Calculated properties

PBE0-D3(BJ) on r²SCAN+rVV10 geometries predicts that one CO2 molecule in densified amorphous SiO2 (at one cell's bottleneck, in a ring of 9 Si and 9 O atoms, centred 1.87 Å from the nearest atom of the undisturbed glass, closest contact O to O 2.25 Å) (remark: not checked against measurements; the glass is a bond-switching model) has a barrier to permeation (highest point of the easiest path through the glass, relative to the free gas) of 2.68 eV and a barrier to diffusion (highest point of the easiest path through the glass, relative to the lowest site) of 2.26 eV.